Zr impurity at the Σ9 (221)[1-10] symmetric tilt grain boundary in face-centered cubic Rh, 1 solute atom per 0.87 nm² | RPBE (remark: the same calculation in r2SCAN missed its lab check) | solute binding energy at the most stable site relative to a substitutional site in bulk Rh, negative if bound -0.37 eV